{"compound": "α-GaGeTe", "method": "r2SCAN+rVV10", "ΔHf [eV per atom]": -0.28}
{"compound": "trigonal Cu2B3N3I2", "space_group": "P321, #150", "method": "r2SCAN+rVV10", "ΔHf [eV per atom]": -0.87}